According to GGA-PBE, zinc-blende SiGe has an energy relative to the Cm phase of 10.85 meV atom⁻¹.